DFT results

[r2SCAN] C54 TiSi2 in Fddd, N on Si's site (remark: not checked against measurements): relaxation volume = -5.1 Å^3, dE_f/dε for biaxial strain in the (001) plane, tension positive = 48 meV/%, strain derivative of the defect formation energy under uniaxial tension along [100] = 14 meV/%